Simulation summary

[a learned potential, on a structure that the potential relaxed and DFT didn't] Ho3NTe3 (Pnma, no. 62): MLIP-relaxed volume (no DFT relaxation) = 29.51 Å3/atom, MLIP formation energy (MLIP-relaxed structure, no DFT relaxation) = -1.661 eV/atom, ML-potential decomposition energy (negative if stable, structure relaxed by the potential and not by DFT) = 60 meV/atom